Computed values

* BeCdHgSe$_{3}$ (P3m1), Ga substitutional on Be, sublattice concentration 1/4: r2SCAN+D3(BJ) (remark: doubtful: the moment doesn't fit the electron count, so bands are partly filled on this k-mesh) total spin magnetic moment of the cell 0.667 Bohr magnetons, maximum local spin moment 0.146 Bohr magnetons
* 2H-WSSe, Re substitutional on W, sublattice concentration 1/8: GGA-PBE (remark: doubtful) total spin magnetic moment of the cell 0.260 Bohr magnetons, maximum local spin moment 0.110 Bohr magnetons